{"formula": "transition state of the gas-phase addition Nb((CH3)3CN)(N(CH3)2)3 + BH3 → NbH(BH2NC(CH3)3)(N(CH3)2)3", "case": "step 2 of the 2-step singlet mechanism", "xc": "ωB97X-D3(BJ)", "boron–hydrogen distance for the bond that the reaction cleaves [angstrom]": 2.02, "Mayer bond index of the B-H bond that the reaction cleaves": 0.15, "Nb-H internuclear distance for the bond formed in going from reactants to products [angstrom]": 1.77, "Mayer bond index of the Nb-H bond that the reaction creates": 0.82, "B-N internuclear distance for the bond formed in going from reactants to products [angstrom]": 1.41, "Mayer bond index of the B-N bond that the reaction creates": 1.24}